Computed values

| crystal | symmetry | functional | electronic density of states near the Fermi level (within about 0.4 eV) [states/eV per atom] |
|---|---|---|---|
| V₃W₃Mo | P1̄, no. 2 | BEEF-vdW | 0.773 |